Simulation summary

1. Mo3Zn [Pm-3n]: r2SCAN meta-GGA cell parameter a 4.928 Å, crystallographic density Dx 9.804 g/cm3, average nearest-neighbour interatomic distance 2.537 Å
2. W₂SSeTe₂ [P3m1]: r2SCAN+rVV10 cell parameter a 3.379 Å, c 13.57 Å, crystallographic density Dx 9.082 g/cm3, average nearest-neighbour interatomic distance 2.594 Å